According to DFT (r2SCAN), Sc3Cu4Si4 in Immm has a net magnetic moment μ of 0.00 μB per atom.
At the DFT (r2SCAN) level, cubic NaMg$_{31}$Ge$_{16}$ in I$\bar{4}$3m, No. 217 shows a heat of formation of -0.34 eV per atom.